DFT results

interstitial B at the coincidence interface of Al3Sc(111) with two sheets of graphene, one solute atom per 0.87 nm², matched at 3:16 surface cells, rotated by 30°, graphene strained by 1.8% and 1.8% by RPBE+D4 (remark: not checked against measurements; an idealized interface, with no sites tried inside the graphene) → segregation energy from an interstitial site in bulk Al3Sc (negative if bound) (most stable site) -0.76 eV
Al<sub>3</sub>Sc(111) / TaN(0001) (WC type, N-terminated) coincidence interface containing interstitial C, most stable interstitial site, one solute atom per 0.87 nm², matched at 1:4 surface cells, rotated by 0°, TaN strained by -1.6% and -1.6% by r²SCAN (remark: not checked against measurements; an idealized interface, with no sites tried inside the TaN) → segregation energy from an interstitial site in bulk Al3Sc (negative if bound) 0.23 eV